DFT results

C [Fd-3m, no. 227], silicon–vacancy pair, charge -1, spin 1/2, about C2h symmetry, nucleus: C with 3 C at 1.51 to 1.54 Å and 1 Si at 1.98 Å, with the most spin, mean of 4 alike; DD-PBE0 on HSE06 geometries; isotropic ¹³C hyperfine coupling constant 66.2 MHz; dipolar ¹³C hyperfine coupling constant T (A∥ = a_iso + 2T) 18.8 MHz; spin density integrated over the atom's Voronoi cell 0.162 electrons